HSE06 gives Nb7Mo (P4/mmm) a calculated energy band gap of 0.00 eV.
PBEsol predicts that InHgSc2 (Fm-3m) has a calculated energy band gap of 0.00 eV.
HISS predicts that ordered K1.5Rb0.5LiBi (Pm) has a calculated energy band gap of 1.02 eV.
PBEsol+DMFT predicts that VAlO2 (R-3m) has a calculated energy band gap of 0.00 eV.
HISS+SOC gives Nb2Ca3O8 (C2/m) a calculated energy band gap of 6.47 eV.
r²SCAN gives Cd4Zn4S7Se (P3m1) (on the lattice of Mg4Zn4S7Se) a calculated energy band gap of 1.41 eV.
HSE06 gives Hf2Nb2In (I4/mmm) a calculated energy band gap of 0.00 eV.
optB88-vdW predicts that WNb (P42/mmc) has a calculated energy band gap of 0.00 eV.
HSE06 gives Mg2PAs3 (Cmc21) a calculated energy band gap of 1.30 eV.
LC-ωPBE gives SnCaNaK (F-43m) a calculated energy band gap of 4.88 eV.
PBEsol gives CuLaAg (P4/nmm) (lattice fixed to that of MgLaCu) a calculated energy band gap of 0.00 eV.
r²SCAN predicts that MgMnCo2 (P4/mmm) (-2.25% biaxial strain in the (001) plane) has a calculated energy band gap of 0.00 eV.